Relaxed structures from a DFT study of Cr on Si's site at the Si core of the basal 90° Shockley partial in SiC (P63mc)

They can include metastable forms and reference structures, such as a clean host or a free molecule. Learned potentials proposed many of the starting structures, and made any amorphous part.

The defect in the dipole's cell (C448CrSi447, charge -2, net moment 4 μB), relaxed in r2SCAN:
896
Lattice="19.5527 -20.1928 -1.5565 17.7566 20.1928 1.5522 0 0 12.3107" pbc="T T T"
Si 8.973 -2.386 -0.185
C 8.887 -5.505 -0.063
C 17.591 -17.961 -0.014
Si 19.377 -17.341 -0.01
C 19.461 -15.447 -0.011
Si 15.947 -14.788 -0.011
Si 21.247 -14.822 -0.012
C 15.975 -12.898 -0.011
C 21.285 -12.921 -0.015
Si 14.207 -12.275 -0.011
Si 19.513 -12.287 -0.013
Si 24.853 -12.305 -0.021
C 14.203 -10.4 -0.012
C 19.517 -10.397 -0.012
C 24.863 -10.398 -0.016
Si 12.427 -9.792 -0.013
Si 17.74 -9.765 -0.011
Si 23.078 -9.757 -0.013
Si 28.43 -9.748 -0.017
C 12.407 -7.917 -0.019
C 17.712 -7.873 -0.011
C 23.061 -7.857 -0.011
C 28.439 -7.825 -0.01
Si 8.881 -7.356 -0.035
Si 14.167 -7.283 -0.012
Si 19.483 -7.241 -0.01
Si 24.843 -7.203 -0.009
Si 30.23 -7.189 -0.021
C 14.123 -5.406 -0.009
C 19.422 -5.353 -0.009
C 24.794 -5.318 -0.006
C 30.261 -5.285 -0.029
Si 10.641 -4.888 -0.019
Si 5.408 -4.814 -0.022
Si 15.868 -4.748 -0.007
Si 21.19 -4.709 -0.01
Si 32.079 -4.671 -0.019
Si 26.577 -4.612 0.005
C 10.65 -3.056 -0.009
C 5.494 -2.927 -0.02
C 15.765 -2.857 0.001
C 21.065 -2.814 -0.013
C 26.403 -2.784 -0.048
C 32.209 -2.773 -0.04
Si 13.984 -2.254 0.003
Si 3.793 -2.238 0.009
Si 19.258 -2.201 -0.006
Si 24.627 -2.16 -0.007
Si 30.399 -2.1 -0.024
C 13.781 -0.365 0.027
C 19.048 -0.314 -0.002
C 36.024 -0.3 -0.008
C 4.06 -0.345 0.07
Si 5.934 0.245 0.121
Si 11.989 0.23 0.07
Si 27.221 0.492 0.407
Si 9.405 0.206 1.201
C 8.072 -3.029 1.362
Si 25.104 0.487 1.416
C 8.969 2.097 1.412
C 20.24 -17.978 1.533
C 22.124 -15.465 1.528
C 16.815 -15.426 1.528
Si 18.589 -14.806 1.527
Si 23.922 -14.848 1.521
C 13.328 -12.877 1.529
C 18.626 -12.91 1.527
C 23.954 -12.938 1.52
Si 16.858 -12.279 1.527
Si 22.178 -12.295 1.525
C 11.547 -10.41 1.527
C 16.858 -10.396 1.527
C 22.186 -10.399 1.526
C 27.538 -10.406 1.52
Si 9.771 -9.811 1.524
Si 15.082 -9.776 1.527
Si 20.405 -9.763 1.527
Si 25.759 -9.745 1.523
C 9.762 -7.944 1.511
C 15.057 -7.893 1.526
C 20.379 -7.866 1.529
C 25.757 -7.831 1.527
Si 11.526 -7.327 1.526
Si 16.819 -7.257 1.529
Si 22.157 -7.228 1.528
Si 27.545 -7.156 1.532
C 6.256 -5.458 1.515
C 11.505 -5.464 1.529
C 16.763 -5.372 1.531
C 22.096 -5.339 1.53
C 27.541 -5.241 1.539
Si 8.028 -4.878 1.457
Si 13.237 -4.787 1.529
Si 18.518 -4.727 1.531
Si 23.875 -4.684 1.531
Si 29.388 -4.597 1.52
C 2.895 -2.871 1.54
C 13.163 -2.896 1.541
C 18.399 -2.834 1.534
C 23.74 -2.794 1.535
C 29.618 -2.749 1.507
Si 6.374 -2.358 1.525
Si 11.393 -2.31 1.526
Si 16.604 -2.217 1.541
Si 21.929 -2.185 1.532
Si 33.127 -2.17 1.522
C 1.353 -0.316 1.55
C 21.684 -0.298 1.532
C 33.381 -0.273 1.501
Si 19.894 0.323 1.541
Si 35.171 0.338 1.523
Si 29.973 0.435 1.535
C 3.359 2.195 1.55
C 14.38 2.179 1.549
C 19.723 2.219 1.543
Si 5.185 2.799 1.543
Si 10.753 2.761 1.514
Si 16.154 2.822 1.546
Si 21.473 2.857 1.542
Si 31.877 2.911 1.544
C 5.252 4.699 1.534
C 10.688 4.662 1.529
C 16.067 4.713 1.542
C 21.396 4.746 1.546
C 31.936 4.797 1.544
Si 7.058 5.313 1.507
Si 12.47 5.32 1.538
Si 17.839 5.354 1.543
C 7.078 7.232 1.525
C 12.443 7.23 1.539
C 17.797 7.251 1.543
C 23.118 7.278 1.548
C 28.426 7.322 1.544
Si 10.654 7.862 1.536
Si 16.012 7.872 1.542
Si 21.343 7.883 1.545
Si 26.651 7.91 1.55
C 10.657 9.777 1.539
C 16.006 9.766 1.542
C 21.328 9.763 1.542
C 26.642 9.774 1.539
Si 14.227 10.408 1.542
Si 19.558 10.395 1.543
Si 24.866 10.379 1.54
C 24.864 12.248 1.535
C 14.251 12.313 1.544
C 19.572 12.286 1.543
Si 16.038 12.934 1.544
Si 21.346 12.897 1.541
C 16.099 14.826 1.546
C 21.391 14.78 1.542
Si 17.892 15.451 1.547
Si 16.264 17.996 1.548
Cr 27.636 -2.075 1.591
C 11.154 -0.42 1.591
C 16.386 -0.331 1.558
Si 3.156 0.304 1.567
Si 14.568 0.286 1.583
C 30.121 2.328 1.56
C 24.921 2.361 1.557
Si 26.674 2.971 1.61
C 26.667 4.84 1.577
Si 23.15 5.395 1.553
Si 28.427 5.453 1.551
C 18.015 17.347 1.553
C 6.747 -0.522 1.758
C 28.27 -0.122 1.771
C 8.279 -0.527 2.471
Si 8.808 -2.358 2.905
Si 8.88 -7.343 3.045
C 8.876 -5.481 3.02
Si 10.615 -4.832 3.049
Si 30.423 -2.095 3.043
C 24.386 -0.249 3.013
C 30.857 -0.228 3.027
Si 7.943 2.723 2.971
C 7.956 4.644 3.025
C 17.587 -17.961 3.067
Si 19.373 -17.34 3.07
C 19.458 -15.446 3.067
Si 15.954 -14.78 3.067
Si 21.244 -14.821 3.066
C 15.979 -12.894 3.067
C 21.283 -12.921 3.064
Si 14.209 -12.277 3.069
Si 19.512 -12.287 3.066
Si 24.855 -12.306 3.056
C 14.205 -10.403 3.067
C 19.517 -10.397 3.067
C 24.864 -10.398 3.062
Si 12.43 -9.796 3.065
Si 17.739 -9.766 3.067
Si 23.08 -9.756 3.064
Si 28.43 -9.746 3.06
C 12.414 -7.927 3.06
C 17.711 -7.875 3.068
C 23.063 -7.853 3.067
C 28.439 -7.823 3.069
Si 14.169 -7.284 3.063
Si 19.482 -7.242 3.068
Si 24.847 -7.197 3.064
Si 30.23 -7.186 3.069
C 14.126 -5.406 3.064
C 19.42 -5.355 3.071
C 24.801 -5.308 3.066
C 30.261 -5.279 3.076
Si 5.409 -4.819 3.064
Si 15.868 -4.746 3.071
Si 21.187 -4.71 3.07
Si 32.083 -4.677 3.07
Si 26.582 -4.59 3.078
C 5.499 -2.941 3.072
C 10.573 -2.937 3.056
C 15.762 -2.853 3.078
C 21.058 -2.819 3.072
C 32.217 -2.789 3.087
Si 3.788 -2.248 3.079
Si 13.975 -2.247 3.085
Si 19.254 -2.202 3.074
Si 24.65 -2.147 3.065
C 13.695 -0.365 3.14
C 3.978 -0.349 3.109
C 19.038 -0.316 3.073
C 36.014 -0.299 3.075
Si 5.768 0.242 3.145
Si 0.51 0.322 3.093
Si 17.245 0.31 3.086
Si 22.554 0.349 3.053
Si 32.584 0.367 3.057
C 6.072 2.132 3.066
C 11.661 2.122 3.085
C 17.068 2.205 3.082
C 22.352 2.242 3.083
C 32.729 2.267 3.079
Si 2.492 2.832 3.092
Si 13.453 2.785 3.089
Si 18.826 2.841 3.079
Si 24.078 2.914 3.1
Si 34.495 2.875 3.078
Si 29.288 3.002 3.096
C 13.377 4.683 3.08
C 18.74 4.73 3.081
C 24.032 4.794 3.101
C 29.306 4.86 3.087
Si 9.759 5.285 3.063
Si 15.157 5.337 3.082
Si 20.503 5.369 3.083
Si 25.786 5.436 3.109
Si 31.075 5.439 3.083
C 9.758 7.212 3.073
C 15.121 7.241 3.081
C 20.462 7.26 3.083
C 25.769 7.308 3.092
Si 7.978 7.871 3.068
Si 13.332 7.867 3.08
Si 18.683 7.877 3.081
Si 23.994 7.898 3.087
Si 29.31 7.916 3.083
C 13.331 9.771 3.081
C 18.672 9.765 3.081
C 23.982 9.767 3.08
Si 11.551 10.43 3.078
Si 16.897 10.401 3.081
Si 22.211 10.387 3.081
C 11.567 12.349 3.081
C 16.919 12.299 3.082
C 22.216 12.269 3.079
Si 18.698 12.919 3.082
Si 23.989 12.866 3.073
Si 13.362 12.963 3.08
C 18.756 14.808 3.085
C 13.413 14.86 3.081
Si 20.539 15.427 3.083
Si 15.22 15.474 3.084
C 15.345 17.37 3.086
Si 18.916 17.98 3.093
C 26.407 -2.74 3.195
Si 11.82 0.222 3.186
C 27.539 2.395 3.167
Si 27.909 0.566 3.44
Si 8.34 0.215 4.292
C 8.058 -3.008 4.495
Si 29.987 0.541 4.479
C 8.797 2.083 4.502
C 20.239 -17.977 4.607
Si 22.042 -17.358 4.61
C 22.124 -15.463 4.603
C 16.809 -15.432 4.607
Si 18.586 -14.809 4.607
Si 23.922 -14.846 4.596
C 13.323 -12.887 4.608
C 18.624 -12.912 4.606
C 23.954 -12.937 4.596
Si 16.857 -12.281 4.607
Si 22.179 -12.293 4.602
C 11.548 -10.41 4.604
C 16.857 -10.397 4.607
C 22.188 -10.396 4.605
C 27.537 -10.406 4.596
Si 9.771 -9.812 4.599
Si 15.082 -9.775 4.606
Si 20.406 -9.76 4.605
Si 25.758 -9.745 4.601
C 9.763 -7.946 4.584
C 15.056 -7.891 4.605
C 20.383 -7.862 4.607
C 25.756 -7.828 4.605
Si 11.525 -7.324 4.59
Si 16.818 -7.256 4.607
Si 22.162 -7.222 4.605
Si 27.541 -7.161 4.607
C 6.257 -5.464 4.596
C 11.503 -5.459 4.582
C 16.761 -5.371 4.609
C 22.106 -5.33 4.609
C 27.529 -5.241 4.619
Si 8.019 -4.869 4.556
Si 13.243 -4.798 4.603
Si 18.517 -4.726 4.61
Si 23.887 -4.663 4.603
Si 29.333 -4.588 4.595
C 2.898 -2.866 4.62
C 13.176 -2.917 4.612
C 18.397 -2.834 4.614
C 23.744 -2.768 4.618
C 29.341 -2.63 4.59
Si 11.412 -2.364 4.626
Si 6.378 -2.299 4.608
Si 16.605 -2.217 4.617
Si 21.925 -2.179 4.613
Si 33.142 -2.171 4.607
Si 27.336 -2.065 4.631
C 1.369 -0.316 4.641
C 16.399 -0.33 4.624
C 21.678 -0.295 4.585
C 33.384 -0.276 4.613
Si 14.593 0.288 4.64
Si 19.888 0.325 4.604
Si 35.17 0.339 4.619
Si 25.122 0.38 4.596
C 3.374 2.19 4.634
C 14.396 2.182 4.623
C 19.717 2.219 4.618
C 24.96 2.286 4.635
C 30.154 2.4 4.628
Si 10.684 2.688 4.598
Si 5.205 2.785 4.627
Si 16.161 2.825 4.621
Si 21.465 2.859 4.618
Si 31.9 2.939 4.619
C 10.655 4.622 4.609
C 5.259 4.689 4.614
C 16.071 4.715 4.619
C 21.393 4.748 4.622
C 31.947 4.815 4.62
Si 7.065 5.3 4.587
Si 12.453 5.301 4.615
Si 17.841 5.356 4.62
Si 23.144 5.408 4.628
Si 28.427 5.446 4.633
C 7.081 7.225 4.602
C 12.435 7.219 4.616
C 17.799 7.252 4.62
C 23.114 7.287 4.625
C 28.426 7.318 4.625
Si 10.652 7.863 4.612
Si 16.014 7.873 4.619
Si 21.34 7.886 4.622
Si 26.65 7.909 4.628
C 10.656 9.778 4.615
C 16.006 9.767 4.619
C 21.327 9.765 4.62
C 26.642 9.773 4.617
Si 14.228 10.411 4.618
Si 19.556 10.395 4.62
Si 24.867 10.381 4.618
C 14.251 12.316 4.619
C 19.571 12.286 4.621
C 24.865 12.253 4.612
Si 16.038 12.935 4.62
Si 21.345 12.896 4.619
C 16.098 14.828 4.622
C 21.39 14.778 4.62
Si 17.892 15.453 4.624
C 18.014 17.35 4.631
Si 16.26 17.997 4.628
C 6.596 -0.402 4.686
Si 3.184 0.299 4.666
Si 26.674 2.973 4.681
C 26.662 4.839 4.656
C 11.023 -0.534 4.836
C 26.894 -0.217 4.791
C 9.481 -0.554 5.513
Si 8.973 -2.386 5.97
C 17.588 -17.963 6.142
Si 19.375 -17.342 6.146
C 19.46 -15.448 6.145
Si 15.94 -14.796 6.145
Si 21.246 -14.823 6.144
C 15.971 -12.904 6.144
C 21.284 -12.921 6.142
Si 14.205 -12.276 6.145
Si 19.512 -12.287 6.143
Si 24.853 -12.304 6.134
C 14.202 -10.401 6.143
C 19.518 -10.396 6.144
C 24.864 -10.396 6.139
Si 12.427 -9.792 6.142
Si 17.74 -9.765 6.145
Si 23.082 -9.751 6.142
Si 28.431 -9.751 6.136
C 12.407 -7.917 6.137
C 17.713 -7.873 6.145
C 23.07 -7.843 6.144
C 28.44 -7.828 6.142
Si 8.881 -7.356 6.12
Si 14.166 -7.283 6.143
Si 19.484 -7.24 6.146
Si 24.856 -7.187 6.143
Si 30.231 -7.195 6.133
C 8.887 -5.505 6.092
C 14.122 -5.406 6.146
C 19.423 -5.352 6.148
C 24.821 -5.28 6.148
C 30.26 -5.285 6.128
Si 10.641 -4.888 6.136
Si 5.409 -4.814 6.133
Si 15.867 -4.748 6.149
Si 21.19 -4.706 6.147
Si 32.079 -4.683 6.138
C 10.65 -3.056 6.146
C 5.494 -2.927 6.136
C 32.173 -2.78 6.135
Si 30.37 -2.109 6.112
C 24.231 -0.26 6.105
C 30.661 -0.214 6.086
Si 22.49 0.345 6.13
Si 32.505 0.369 6.126
C 11.688 2.123 6.141
Si 7.954 2.726 6.089
C 7.96 4.647 6.124
Si 9.76 5.288 6.143
C 9.759 7.214 6.15
Si 7.978 7.872 6.144
Si 26.618 -4.599 6.175
C 15.764 -2.857 6.156
C 21.057 -2.813 6.153
Si 13.983 -2.253 6.158
Si 3.794 -2.238 6.165
Si 19.252 -2.2 6.154
Si 24.633 -2.121 6.162
C 13.78 -0.365 6.182
C 4.061 -0.345 6.226
C 19.046 -0.313 6.155
C 36.026 -0.301 6.151
Si 11.989 0.23 6.226
Si 0.507 0.323 6.168
Si 17.238 0.31 6.167
C 6.103 2.142 6.183
C 17.065 2.204 6.163
C 22.345 2.244 6.154
C 32.708 2.26 6.157
C 27.518 2.356 6.233
Si 13.465 2.797 6.152
Si 18.826 2.839 6.16
Si 24.07 2.926 6.156
Si 29.272 2.944 6.177
Si 34.486 2.868 6.159
C 13.382 4.69 6.155
C 18.74 4.728 6.16
C 24.028 4.8 6.162
C 29.295 4.823 6.171
Si 15.16 5.341 6.156
Si 20.503 5.369 6.162
Si 25.784 5.439 6.185
Si 31.065 5.424 6.16
C 15.123 7.242 6.157
C 20.463 7.26 6.161
C 25.768 7.309 6.171
Si 13.333 7.865 6.154
Si 18.683 7.877 6.16
Si 23.994 7.898 6.165
Si 29.31 7.917 6.161
C 13.333 9.768 6.155
C 18.672 9.765 6.159
C 23.982 9.768 6.158
Si 11.553 10.425 6.155
Si 16.897 10.401 6.159
Si 22.21 10.387 6.158
C 11.573 12.337 6.157
C 16.919 12.299 6.159
C 22.216 12.268 6.157
Si 18.699 12.919 6.16
Si 23.99 12.863 6.152
Si 13.366 12.957 6.16
C 18.756 14.809 6.162
C 13.42 14.852 6.163
Si 20.54 15.43 6.162
Si 15.224 15.471 6.163
C 15.353 17.367 6.172
Si 18.919 17.981 6.174
C 26.564 -2.668 6.25
Si 5.935 0.245 6.276
Si 27.174 0.531 6.519
Si 9.405 0.206 7.356
C 8.072 -3.029 7.518
Si 8.028 -4.878 7.612
Si 25.083 0.525 7.563
C 8.969 2.097 7.567
C 20.24 -17.979 7.687
C 22.124 -15.465 7.683
C 16.811 -15.43 7.682
Si 18.587 -14.808 7.682
Si 23.922 -14.848 7.676
C 13.326 -12.882 7.684
C 18.624 -12.912 7.682
C 23.955 -12.938 7.675
Si 16.856 -12.281 7.682
Si 22.179 -12.292 7.679
C 11.547 -10.411 7.682
C 16.857 -10.398 7.682
C 22.189 -10.394 7.681
C 27.538 -10.406 7.675
Si 9.771 -9.811 7.68
Si 15.082 -9.777 7.682
Si 20.407 -9.76 7.682
Si 25.759 -9.746 7.678
C 9.762 -7.944 7.667
C 15.057 -7.893 7.681
C 20.385 -7.862 7.684
C 25.758 -7.828 7.682
Si 11.526 -7.327 7.681
Si 16.818 -7.256 7.684
Si 22.164 -7.222 7.684
Si 27.547 -7.176 7.685
C 6.256 -5.458 7.67
C 11.504 -5.464 7.684
C 16.762 -5.372 7.687
C 22.109 -5.33 7.686
C 27.552 -5.263 7.695
Si 13.237 -4.787 7.685
Si 18.517 -4.726 7.687
Si 23.888 -4.67 7.687
Si 29.382 -4.649 7.681
C 2.897 -2.872 7.695
C 13.162 -2.896 7.697
C 18.393 -2.833 7.69
C 23.762 -2.78 7.69
C 29.458 -2.755 7.682
Si 6.374 -2.358 7.681
Si 11.393 -2.31 7.681
Si 16.6 -2.217 7.697
Si 21.929 -2.179 7.689
Si 33.119 -2.172 7.679
C 11.153 -0.42 7.747
C 1.356 -0.316 7.705
C 16.384 -0.33 7.714
C 21.687 -0.294 7.688
C 33.374 -0.278 7.657
Si 3.158 0.303 7.722
Si 14.568 0.286 7.738
Si 19.893 0.325 7.697
Si 35.169 0.336 7.68
Si 29.932 0.39 7.682
C 3.36 2.195 7.705
C 14.38 2.179 7.705
C 19.723 2.22 7.698
C 30.089 2.29 7.716
C 24.913 2.383 7.71
Si 5.186 2.799 7.698
Si 10.752 2.761 7.669
Si 16.154 2.822 7.701
Si 21.472 2.859 7.698
Si 31.861 2.892 7.7
C 5.252 4.699 7.689
C 10.688 4.663 7.685
C 16.067 4.713 7.697
C 21.396 4.747 7.702
C 26.666 4.844 7.733
C 31.924 4.782 7.699
Si 7.058 5.313 7.662
Si 12.47 5.32 7.693
Si 17.839 5.354 7.698
Si 23.149 5.397 7.709
Si 28.427 5.454 7.706
C 7.078 7.233 7.68
C 12.443 7.229 7.694
C 17.798 7.251 7.698
C 23.118 7.28 7.704
C 28.425 7.322 7.7
Si 10.654 7.862 7.691
Si 16.013 7.872 7.697
Si 21.342 7.883 7.701
Si 26.65 7.911 7.706
C 10.657 9.776 7.694
C 16.007 9.766 7.697
C 21.328 9.763 7.698
C 26.642 9.775 7.695
Si 14.228 10.407 7.696
Si 19.557 10.395 7.698
Si 24.866 10.379 7.696
C 24.864 12.248 7.69
C 14.252 12.311 7.698
C 19.572 12.286 7.698
Si 16.039 12.933 7.699
Si 21.346 12.897 7.696
C 16.1 14.825 7.701
C 21.391 14.779 7.697
Si 17.893 15.451 7.703
C 18.016 17.347 7.71
Si 16.265 17.996 7.707
Si 27.654 -2.09 7.755
Si 26.668 2.982 7.764
C 6.748 -0.523 7.913
C 28.163 -0.235 7.891
C 8.279 -0.527 8.626
Si 8.808 -2.358 9.061
Si 7.943 2.723 9.126
C 17.586 -17.961 9.22
Si 19.372 -17.34 9.223
C 19.458 -15.446 9.221
Si 15.952 -14.782 9.223
Si 21.244 -14.821 9.22
C 15.978 -12.895 9.223
C 21.283 -12.92 9.218
Si 14.208 -12.278 9.224
Si 19.512 -12.287 9.22
Si 24.855 -12.306 9.211
C 14.205 -10.404 9.222
C 19.517 -10.396 9.221
C 24.865 -10.398 9.216
Si 12.43 -9.797 9.22
Si 17.739 -9.766 9.221
Si 23.083 -9.752 9.22
Si 28.431 -9.752 9.216
C 12.414 -7.927 9.215
C 17.712 -7.874 9.222
C 23.07 -7.845 9.222
C 28.441 -7.831 9.223
Si 8.88 -7.343 9.201
Si 14.168 -7.284 9.218
Si 19.483 -7.241 9.223
Si 24.857 -7.191 9.223
Si 30.232 -7.197 9.226
C 8.876 -5.481 9.175
C 14.126 -5.407 9.219
C 19.421 -5.354 9.224
C 24.824 -5.287 9.223
C 30.264 -5.287 9.232
Si 5.409 -4.819 9.219
Si 10.615 -4.832 9.205
Si 15.867 -4.746 9.226
Si 21.189 -4.708 9.224
Si 32.087 -4.691 9.225
Si 26.621 -4.608 9.23
C 5.5 -2.941 9.227
C 10.573 -2.937 9.211
C 15.76 -2.853 9.234
C 21.054 -2.818 9.22
C 32.193 -2.798 9.228
C 26.573 -2.68 9.215
Si 3.789 -2.248 9.235
Si 13.974 -2.247 9.241
Si 19.251 -2.201 9.227
Si 24.677 -2.127 9.203
Si 30.408 -2.115 9.229
C 19.038 -0.315 9.229
C 36.016 -0.3 9.228
C 24.409 -0.239 9.163
C 30.828 -0.248 9.173
Si 0.511 0.322 9.247
Si 17.245 0.311 9.241
Si 22.559 0.352 9.209
Si 32.57 0.36 9.208
C 6.073 2.132 9.222
C 11.661 2.122 9.241
C 17.068 2.205 9.238
C 22.355 2.243 9.239
C 32.717 2.258 9.232
Si 2.492 2.832 9.247
Si 13.453 2.785 9.244
Si 18.827 2.841 9.236
Si 34.489 2.87 9.232
C 7.956 4.644 9.18
C 13.377 4.683 9.235
C 18.74 4.73 9.237
C 29.302 4.851 9.24
Si 9.76 5.285 9.219
Si 15.157 5.337 9.237
Si 20.503 5.369 9.24
Si 31.071 5.434 9.239
C 9.758 7.212 9.228
C 15.122 7.24 9.236
C 20.463 7.26 9.239
C 25.769 7.308 9.248
Si 7.978 7.87 9.222
Si 13.333 7.865 9.235
Si 18.684 7.877 9.237
Si 23.994 7.898 9.243
Si 29.309 7.915 9.239
C 13.332 9.769 9.236
C 18.672 9.764 9.236
C 23.982 9.767 9.236
Si 11.551 10.427 9.233
Si 16.898 10.401 9.236
Si 22.211 10.387 9.236
C 11.569 12.346 9.235
C 16.92 12.298 9.237
C 22.216 12.268 9.235
Si 18.699 12.918 9.238
Si 23.989 12.866 9.229
Si 13.364 12.957 9.235
C 18.757 14.807 9.24
C 13.415 14.854 9.235
Si 20.54 15.427 9.238
Si 15.222 15.47 9.239
C 15.338 17.368 9.241
Si 18.92 17.98 9.248
C 13.694 -0.365 9.295
C 3.979 -0.349 9.264
Si 5.769 0.242 9.3
Si 11.819 0.221 9.342
C 27.532 2.371 9.311
Si 24.077 2.92 9.262
Si 29.28 2.992 9.253
C 24.031 4.797 9.259
Si 25.785 5.437 9.267
Si 27.882 0.55 9.61
Si 8.34 0.215 10.448
Si 29.982 0.537 10.639
C 9.763 -7.947 10.74
Si 11.525 -7.324 10.745
C 11.503 -5.459 10.737
Si 8.019 -4.869 10.711
C 8.058 -3.008 10.651
C 23.754 -2.772 10.735
C 21.686 -0.296 10.737
C 8.797 2.083 10.657
Si 7.065 5.299 10.742
C 20.239 -17.977 10.761
Si 22.042 -17.358 10.765
C 22.124 -15.463 10.757
C 16.812 -15.43 10.761
Si 18.588 -14.808 10.761
Si 23.922 -14.846 10.751
C 13.324 -12.886 10.763
C 18.625 -12.911 10.76
C 23.954 -12.937 10.75
Si 16.858 -12.279 10.761
Si 22.178 -12.294 10.755
C 11.548 -10.411 10.759
C 16.858 -10.396 10.761
C 22.187 -10.397 10.757
C 27.538 -10.407 10.753
Si 9.771 -9.812 10.755
Si 15.082 -9.775 10.76
Si 20.406 -9.761 10.76
Si 25.758 -9.747 10.756
C 15.056 -7.89 10.759
C 20.383 -7.863 10.761
C 25.756 -7.832 10.761
Si 16.818 -7.256 10.761
Si 22.162 -7.223 10.762
Si 27.543 -7.169 10.763
C 6.257 -5.464 10.752
C 16.762 -5.371 10.764
C 22.107 -5.331 10.761
C 27.533 -5.256 10.77
Si 13.243 -4.798 10.759
Si 18.518 -4.727 10.764
Si 23.889 -4.669 10.762
Si 29.335 -4.597 10.764
C 2.898 -2.866 10.775
C 13.176 -2.918 10.768
C 18.398 -2.834 10.768
C 29.346 -2.635 10.76
Si 11.412 -2.364 10.781
Si 6.378 -2.299 10.763
Si 16.605 -2.217 10.772
Si 21.931 -2.18 10.75
Si 33.147 -2.172 10.756
C 6.596 -0.402 10.842
C 1.369 -0.316 10.795
C 16.399 -0.331 10.779
C 33.381 -0.276 10.757
Si 3.184 0.299 10.821
Si 14.593 0.288 10.796
Si 19.892 0.324 10.759
Si 35.169 0.339 10.769
Si 25.131 0.373 10.769
C 3.374 2.189 10.789
C 14.396 2.181 10.778
C 19.719 2.219 10.773
C 24.961 2.279 10.792
C 30.148 2.394 10.779
Si 10.683 2.688 10.753
Si 5.205 2.785 10.782
Si 16.161 2.825 10.776
Si 21.467 2.857 10.777
Si 31.896 2.936 10.775
Si 26.676 2.96 10.842
C 10.655 4.622 10.764
C 5.259 4.689 10.769
C 16.071 4.715 10.775
C 21.393 4.747 10.779
C 26.664 4.83 10.807
C 31.945 4.812 10.775
Si 12.453 5.3 10.771
Si 17.841 5.355 10.776
Si 23.144 5.407 10.787
Si 28.427 5.442 10.789
C 7.081 7.225 10.758
C 12.436 7.218 10.772
C 17.799 7.251 10.776
C 23.114 7.286 10.782
C 28.426 7.315 10.78
Si 10.652 7.862 10.768
Si 16.014 7.872 10.774
Si 21.34 7.886 10.778
Si 26.651 7.908 10.784
C 10.657 9.775 10.771
C 16.007 9.766 10.775
C 21.327 9.765 10.775
C 26.642 9.772 10.772
Si 14.228 10.409 10.774
Si 19.557 10.395 10.776
Si 24.868 10.38 10.773
C 14.252 12.314 10.775
C 19.571 12.285 10.776
C 24.865 12.253 10.767
Si 16.039 12.933 10.776
Si 21.345 12.896 10.775
C 16.1 14.826 10.777
C 21.39 14.778 10.776
Si 17.893 15.452 10.779
C 18.017 17.35 10.783
Si 16.264 17.996 10.78
Si 27.342 -2.091 10.857
C 11.023 -0.534 10.991
C 26.9 -0.239 10.964
C 9.481 -0.554 11.668
C 30.679 -0.2 12.236
Si 7.954 2.726 12.245
C 24.236 -0.278 12.263
Si 0.506 0.324 12.321
Si 17.24 0.31 12.321
Si 22.499 0.338 12.289
Si 32.51 0.373 12.278
C 6.103 2.142 12.338
C 11.688 2.123 12.296
C 17.066 2.204 12.318
C 22.347 2.24 12.311
C 32.715 2.265 12.31
Si 13.465 2.797 12.308
Si 18.826 2.838 12.315
Si 24.076 2.915 12.319
Si 29.273 2.943 12.338
Si 34.49 2.87 12.313
C 7.96 4.647 12.28
C 13.382 4.69 12.31
C 18.74 4.728 12.315
C 24.03 4.793 12.319
C 29.296 4.824 12.325
Si 9.76 5.288 12.298
Si 15.16 5.34 12.312
Si 20.503 5.368 12.318
Si 25.786 5.432 12.341
Si 31.066 5.425 12.317
C 9.759 7.214 12.306
C 15.123 7.242 12.312
C 20.462 7.259 12.317
C 25.769 7.305 12.325
Si 7.978 7.871 12.3
Si 13.334 7.865 12.31
Si 18.683 7.877 12.315
Si 23.995 7.896 12.32
Si 29.31 7.916 12.316
C 13.333 9.768 12.311
C 18.672 9.764 12.315
C 23.983 9.767 12.313
Si 11.553 10.423 12.311
Si 16.897 10.401 12.314
Si 22.211 10.386 12.314
C 11.574 12.335 12.314
C 16.919 12.299 12.315
C 22.216 12.268 12.312
Si 18.699 12.919 12.315
Si 23.99 12.863 12.308
Si 13.366 12.956 12.316
C 18.756 14.809 12.317
C 13.422 14.851 12.317
Si 20.54 15.43 12.317
Si 15.226 15.47 12.316
C 15.357 17.366 12.314
Si 18.919 17.98 12.328
C 27.52 2.345 12.387
